{"formula": "NH2(ads) → NH(ads) + H(ads) on RuAl(110) with mixed Al/Ru termination", "xc": "RPBE//rev-vdW-DF2", "barrier height from the adsorbed reactant to the transition state [eV]": 0.90}
{"formula": "uncovered (0001) face of cobalt", "case": "surface Co atom (bonded to 9 Co, and to C of the adsorbate; 0.1 Å above the adsorbate-free surface's top heavy atom; one of 3 alike) beside reacted CF2 (split into CF (on Co) and F (on Co)), adsorbed at a surface density of 1.19 × 10¹⁴ per cm²", "xc": "RPBE ΔSCF on r2SCAN+rVV10 geometries", "remark": "its lab check passed, but had no case like this; its calibration, in a metal, may not carry over; other products may be lower; about the mean of a spin-split line", "Co 2p3/2 BE (vs. EF, one-point calibration to experiment) [eV]": 778.26}
{"formula": "amorphous indium-gallium oxide (1:2 In:Ga)", "case": "Ga atom (neighbours O at 1.89, 1.89, 1.91, 2.00 and 2.07 Å; nearest metal Ga at 3.08 Å; 2.56 Å from the defect) at interstitial H (charge +1; as a hydroxyl; nearest metals Ga at 2.3 Å, Ga at 2.5 Å, Ga at 2.6 Å, In at 2.8 Å and In at 2.9 Å)", "xc": "r²SCAN", "remark": "not checked against measurements; a learned potential made the glass; without the cell's charged background, about 0.2 eV higher per unit of positive charge; with the core hole its sign may differ", "Ga 1s BE shift (initial state only) vs. mean Ga BE of the defect-free film [eV]": 0.20, "change in the atom's initial-state Ga 1s binding energy on introducing the defect [eV]": 0.51}
{"formula": "lanthanum-doped HfO2 in the polar Pca2_1 phase, La on 12.5% of cation sites with compensating V_O on 3.12% of O sites", "case": "(001)-oriented film at +2% biaxial strain, single Hf28La4O62 special quasirandom structure", "xc": "r2SCAN+rVV10", "remark": "the polar phase is strongly distorted", "mean Z* of La [e]": 4.23, "mean Z* of Hf [e]": 5.15, "mean Z* of O [e]": -2.60}
{"formula": "the transition state for diffusion of F into the Rh(110) surface", "case": "1.6 F atoms/nm², between its most stable site up to 2.15 Å deep and that 2.15 to 4.3 Å deep", "xc": "rev-vdW-DF2", "greatest distance moved by a host atom [Å]": 0.87, "E_strain(host) [eV]": 3.12}
{"formula": "a shorted capacitor of polar (Pca21) Hf0.5Zr0.5O2 (111) between Ru(0001) electrodes", "case": "6 cation planes thick, ordered alloy, hcp Ru strained to fit the film, abrupt single-domain model, polarization counted from cubic fluorite, with Hf in place of all the outermost cations at its top interface, polarized away from the top interface, planes counted from the interface that the polarization points away from", "xc": "r2SCAN+rVV10", "remark": "not checked against measurements", "local cation–anion polar displacement normal to the interface at cation plane 1 [Å]": 0.16, "local cation–anion polar displacement normal to the interface at cation plane 2 [Å]": 0.19, "local cation–anion polar displacement normal to the interface at cation plane 3 [Å]": 0.18, "local cation–anion polar displacement normal to the interface at cation plane 4 [Å]": 0.18, "local cation–anion polar displacement normal to the interface at cation plane 5 [Å]": 0.18, "local cation–anion polar displacement normal to the interface at cation plane 6 [Å]": 0.23}
{"formula": "extra H atom at an interstitial site in an amorphous SiO2 stack between TaN(001) electrodes, O-enriched by 4.0 per nm²", "case": "3.2 Å deep in the electrode from interface 1, areal density 8.0×10¹³ cm⁻²", "xc": "GGA-PBEsol", "remark": "one site in one model; only its sign was checked against measurements", "electron Schottky barrier shift (positive if the effective work function rises) [eV]": -0.06}
{"formula": "gaseous TiH(vinyl)3", "case": "name: hydridotrivinyltitanium", "xc": "binary-encounter-Bethe (BEB) theory on G0W0 levels//ωB97X-D3(BJ)", "remark": "not checked against measurements", "total ionisation cross section σ_ion for 70 eV electrons [Å²]": 21.2, "total ionisation cross section σ_ion for 100 eV electrons [Å²]": 20.4, "total ionisation cross section σ_ion for 200 eV electrons [Å²]": 16.0, "total ionisation cross section σ_ion for 500 eV electrons [Å²]": 9.29, "total ionisation cross section σ_ion for 1000 eV electrons [Å²]": 5.61}
{"formula": "Mo((CH3)3CN)2(N(CH3)2)2* → Mo((CH3)3CN)2(CH3NCH2)(N(CH3)2)* + H* on Mo(110) at an B precoverage of 24.0 nm⁻²", "case": "A = 1.75 nm²", "xc": "harmonic transition-state theory on r2SCAN+rVV10//rev-vdW-DF2", "remark": "the same calculation in rev-vdW-DF2 missed its lab check on clean surfaces' barriers; the search may have missed a lower arrangement of the layer; the products may have a lower form, or attract", "log10 of the reverse rate constant in s⁻¹ at 300 °C, per site at unit coverages": 6.3}
{"formula": "otherwise H-saturated Ge(001)(2×1)", "case": "reaction CH3* + H* → CH4(g) (recombinative desorption) at facing atoms of two dimer rows (Ge-CH3 and Sn-H), surface supercell of 2.56 nm²", "xc": "HSE06-D3(BJ)//r2SCAN+rVV10", "remark": "r2SCAN+rVV10 missed its lab check on barriers", "ΔE‡ [eV]": 2.18, "reverse barrier height with respect to the products in their adsorbed state [eV]": 1.29}
{"formula": "monoclinic ZrO2", "sg": "P21/c", "case": "nickel replacing zirconium (Ni_Zr), N↑ − N↓ equivalent to 2 μB at q = -2 and 1 μB at q = -3", "xc": "DD-r2SCAN", "E(2-/3-) - E_VBM [eV]": 5.90, "E_CBM - E(2-/3-) [eV]": 0.11}
{"formula": "interstitial H at the interfaces of SiO2 on both polar surfaces of Al0.25Ga0.75N", "case": "2.6 Å into the Al0.25Ga0.75N from interface 2, the N face, (000-1), of Al0.25Ga0.75N against SiO2, bonded to 1 N at charge +1, bonded to 3 Al at charge -1, Fermi level at the VBM of Al0.25Ga0.75N, against H2 molecules", "xc": "HSE", "remark": "one site in one model; not checked against measurements", "defect formation energy E_f for q = +1 [eV]": -1.64}
{"formula": "uncovered (111) face of iridium", "case": "surface Ir atom (bonded to 9 Ir, and to I of the adsorbate; level with the adsorbate-free surface's top heavy atom; one of 5 alike) beside intact adsorbed TiI4, adsorbed at a surface density of 0.98 × 10¹⁴ per cm²", "xc": "r2SCAN ΔSCF on r2SCAN+rVV10 geometries", "remark": "its lab check passed, but had no case like this; partly dissociated, with a bond stretched by over 18%; at best metastable, as a reacted form is lower", "Ir 4f7/2 BE (vs. EF, one-point calibration to experiment) [eV]": 60.47, "XPS chemical shift of Ir 4f7/2 from the substrate component [eV]": -0.34, "initial-state part of BE(Ir 4f7/2) − BE(substrate Ir 4f7/2) [eV]": -0.39, "final-state term of ΔEB(Ir 4f7/2) relative to the substrate peak [eV]": 0.05}
{"formula": "amorphous HfO2 between Ti3AlC(001) electrodes", "case": "Al atom (bonded to 1 F at 1.95 Å and 8 Ti at 2.72 to 3.19 Å; bonded to the added F; in the electrode's outer plane) at F on O's site (1.8 Å into the amorphous HfO2 from the electrode's outer plane) in a stack", "xc": "r²SCAN", "remark": "one small model of the interface; the stack's own moments are left out", "ground-state Bader charge of Al [e]": -0.57}
{"formula": "Si-Si back-bond oxidation of corner SiF-Si on an H-saturated Si10 cluster mimicking a (111) silicon face, by HO2⁻ anions in water", "case": "multistep oxidation in 1 M etchant with 3 extra explicit solvent waters", "xc": "ωB97M-V/SMD//B3LYP-D4", "remark": "this method missed its lab check; no saddle was found, so a constrained structure stands in for it", "electronic energy of the first transition state (Si-O bond formation) relative to the separated reactants [kJ mol⁻¹]": -22.0}
{"formula": "gaseous RuO2(OH)2", "case": "name: dihydroxodioxoruthenium", "xc": "G0W0@ωB97X-D3(BJ)//ωB97X-D3(BJ)", "remark": "not checked against measurements", "ionisation energy of occupied level 1, counted from the highest, degenerate levels grouped [eV]": 10.5, "ionisation energy of occupied level 2, counted from the highest, degenerate levels grouped [eV]": 11.9, "ionisation energy of occupied level 3, counted from the highest, degenerate levels grouped [eV]": 12.4, "ionisation energy of occupied level 4, counted from the highest, degenerate levels grouped [eV]": 12.8, "ionisation energy of occupied level 5, counted from the highest, degenerate levels grouped [eV]": 13.2, "ionisation energy of occupied level 6, counted from the highest, degenerate levels grouped [eV]": 13.9}
{"formula": "wurtzite AlN(0001) sandwiched between short-circuited Ru(0001) electrodes", "case": "8 cation planes thick, hcp Ru strained to fit the film, abrupt single-domain model, with 1/3 N removed for each outermost cation at its top interface, polarized toward the top interface", "xc": "TASK on r2SCAN+rVV10 geometries", "remark": "the same calculation in HSE06 missed its lab check", "n-type SBH (polarization away from the interface) [eV]": 3.76, "electron barrier height for polarization directed toward the interface [eV]": 1.01, "p-type SBH (polarization away from the interface) [eV]": 2.17, "depth of the valence-band maximum below the electrode Fermi level (P toward the interface) [eV]": 4.92}
{"formula": "unpassivated Cu(111) surface", "case": "reaction H2O → OH* + H* (dissociative adsorption), surface supercell of 0.88 nm²", "xc": "transition-state theory on r2SCAN+rVV10", "remark": "this method missed its lab check on barriers", "common logarithm of the rate constant in s⁻¹ for the adsorbed reactant to cross the barrier at 300 °C": 3.7, "common logarithm of the rate constant in s⁻¹ for the adsorbed reactant to cross the barrier at 400 °C": 5.0}
{"formula": "ferroelectric LiNbO3", "sg": "R3c", "case": "silver replacing niobium (Ag_Nb)", "xc": "DD-RSH-CAM", "remark": "less sure for a partly filled d or f shell; an unsure finite-size correction; the carriers may be the host's own; a charge may not be stable", "E(6+/4+) - E_VBM [eV]": 1.29, "E_CBM - E(6+/4+) [eV]": 4.91}
{"formula": "first transition state of In-O bond breaking in the aqueous etching of In2O3 by HF (modeled with the In(OH)F(H2O)-OIn(OH)2(H2O) cluster)", "case": "3 further explicit waters, etchant at 1 mol/L, a path on which the metal first binds the new group; at this point: In-F forms", "xc": "B3LYP-D4/C-PCM", "In···F distance for the bond being formed [Å]": 2.480, "forming bond–leaving group bond angle [degrees]": 79}
{"formula": "gaseous Ga(NH2)(NHtBu)2⁺", "case": "doublet, cation of: amidobis(tert-butylamido)gallium", "xc": "ωB97X-D3(BJ)", "smallest gallium–nitrogen internuclear separation (central atom to ligand) [Å]": 1.778, "max. central atom-ligand distance d(Ga-N) [Å]": 2.000, "smallest angle subtended at gallium by two bonded nitrogen atoms [degrees]": 108, "widest N–Ga–N angle [degrees]": 144}
{"formula": "silicon atom replacing tin in a free-standing SnO monolayer", "xc": "HSE", "remark": "the defect holds the carrier little better than the perfect sheet does; the same atoms are lower as another defect; an unsure charge correction; such values missed their lab check", "E(-/2-) - E_VBM [eV]": 3.76, "E_CBM - E(-/2-) [eV]": 0.23, "CTL (-1/-2) w.r.t. vacuum [eV]": -2.34}
{"formula": "α-Al2O3", "sg": "R-3c", "case": "Pt_i diffusion, path: the lowest for long-range travel, charge 0", "xc": "r²SCAN", "remark": "depends on the cell's size; a rival form or path lies close; not checked against measurements", "migration barrier at a hydrostatic volumetric strain of -1.5% [eV]": 1.213, "migration barrier at a hydrostatic volumetric strain of +1.5% [eV]": 1.242, "migration energy at -2% biaxial strain in the (001) plane [eV]": 1.355, "migration energy at +2% biaxial strain in the (001) plane [eV]": 1.189, "lowest migration barrier over all orientations with uniaxial stress along [100] giving -1% strain [eV]": 1.211, "lowest migration barrier over all orientations with uniaxial stress along [100] giving +1% strain [eV]": 1.162}
{"formula": "fluorinated monoclinic HfO2(001), with 7.6 bridging F per nm²", "case": "surface Hf atom (bonded to 3 O and 2 F, and to F of the adsorbate; 1.2 Å below the adsorbate-free surface's top heavy atom) beside reacted NF3 (split into NO (with O from the slab, with no bond to the surface) and 3 × F (on Hf)), coverage 0.95 per nm²", "xc": "r2SCAN ΔSCF on r2SCAN+rVV10 geometries", "remark": "its lab check passed, but had no case like this; one of several forms of this termination; the surface is metastable, as it has a lower form; its calibration, in a metal, may not carry over; other products may be lower; less sure for a transition metal in a compound", "Hf 4f7/2 binding energy (referenced to the vacuum level of the adsorbate-free surface, calibrated to one measured line) [eV]": 23.57}
{"formula": "amorphous gallium-zinc oxide (5:1 Ga:Zn)", "case": "O atom (bonded to 2 Ga and 1 Zn; to 3 Ga without the defect; 2.69 Å from the defect) at interstitial H (charge -1; as H on metal; nearest metals Ga at 1.6 Å, Ga at 2.7 Å, Ga at 3.2 Å, Ga at 3.2 Å and Zn at 3.4 Å)", "xc": "r²SCAN", "remark": "not checked against measurements; a learned potential made the glass; usually not the lowest form at this charge; includes a lasting rearrangement of the glass; without the cell's charged background, about 0.2 eV higher per unit of positive charge; with the core hole its sign may differ", "O 1s BE shift (initial state only) vs. mean O BE of the defect-free film [eV]": -0.75, "change in the atom's initial-state O 1s binding energy on introducing the defect [eV]": -0.26}
{"formula": "the reaction Ru(C6H6)(chd)* + O* → Ru(cyclo[CCHCHCHCHCH])(chd)* + OH* on Ru(0001)", "case": "chd: 1,3-cyclohexadiene", "xc": "harmonic transition-state theory on rev-vdW-DF2", "remark": "this method missed its lab check on barriers; an adsorbate's ring lies on the surface, and has nearly left its metal", "log10 of the reverse rate constant in s⁻¹ at 300 °C, per site at unit coverages": -14.5}
{"formula": "amorphous indium-zinc oxide (1:5 In:Zn)", "case": "O atom (bonded to 1 In and 3 Zn; 2.88 Å from the defect) at interstitial H (charge -1; as a hydroxyl; nearest metals Zn at 2.3 Å, Zn at 2.5 Å, Zn at 2.5 Å, Zn at 2.5 Å and In at 2.8 Å)", "xc": "LAK on r2SCAN geometries", "remark": "such values missed their lab check; a learned potential made the glass; it may ionize in a larger cell; metals trap two of the electrons, and in HSE06 such forms are almost never as stable as charge +1; includes a lasting rearrangement of the glass; the sign means little, as η is near 1", "¹⁷O quadrupole coupling C_Q (eQV_zz/h) [MHz]": 2.38}
{"formula": "V_O near the a-Al2O3/a-SiO2 interface", "case": "5.2 Å into the amorphous Al2O3 from interface 1, total charge 0, reaction: among the atoms of the O vacancy + H2, a step that breaks Al-O, Al-H, Al-H, Al-O, Al-H and Al-O and forms Al-O, Al-O, Al-O and Al-H", "xc": "r²SCAN", "remark": "one path at one site in one model; a more direct path may be much lower; the climb out of an intermediate well exceeds this barrier; more than one step, with one saddle converged; the products have a lower arrangement; the end differs between HSE06 and r2SCAN; not checked against measurements", "reverse activation energy [eV]": 0.32}
{"formula": "monoclinic (P21/c) HfO2 with Ca on 3.12% of the cation sites, compensating vacancies on 1.56% of the O sites and uncompensated vacancies on 1.56% of the O sites", "case": "stress-free, one quasi-random Hf31CaO62 cell", "xc": "r2SCAN+rVV10", "remark": "not checked against measurements", "Hill-averaged bulk modulus [GPa]": 186, "Hill average of the shear modulus, μH [GPa]": 97}
{"formula": "α-cristobalite SiO2(101) with 4.9 single silanols per nm²", "case": "etch step (*O)2SiF2 + HF(g) + NH3(g) → (*O)SiF3 + *OH + NH3(g) (HF breaking the Si-O back bond, with NH3 as the proton's relay; once the site has reacted with 1 HF), 1.63 nm² cell", "xc": "r2SCAN+rVV10", "zero-point correction to the activation barrier from the adsorbed state [eV]": -0.09, "zero-point correction to the apparent activation barrier, measured from the separated reactants [eV]": 0.17, "zero-point energy correction to the reaction energy, from separated reactants to separated products [eV]": 0.10}
{"formula": "MgZnO2 (Pmc2₁) with 3.12% Sn on the Zn site, 6.6×10²⁰ Sn atoms/cm³", "case": "non-SOC calculation, ordered alloy host at its undoped r2SCAN lattice constants, periodic neutral impurity array", "xc": "LAK on r2SCAN geometries", "remark": "not checked against measurements; one dopant per cell can't show mixed charge states", "number of delocalized host-band carriers per dopant atom": 0.00}
{"formula": "amorphous Si2N2O surface with 1.7 NH2/nm², 3.4 OH/nm² and 3.4 NH/nm²", "case": "etch step (*O)Si(OH)3 + H2O(g) → *OH + Si(OH)4(g) (H2O breaking the last Si-O back bond; once the site has reacted with 2 H2O), surface Si with pre-reaction bonds to O of 1.62, 1.62, 1.63 and 1.63 Å, of which the 1.62 Å one breaks, lateral cell area 1.18 nm²", "xc": "RPBE//r2SCAN+rVV10", "remark": "r2SCAN+rVV10 missed its lab check on barriers; its edge-sharing tetrahedra may be unusually reactive; one patch of a glass that a learned potential made; one site of one small amorphous model; the surface is metastable, as it has a lower form", "forward barrier from the adsorbed state [eV]": 1.67, "E(TS) − E(separated reactants) [eV]": 1.52, "energy barrier for the back reaction from the adsorbed product complex [eV]": 1.46}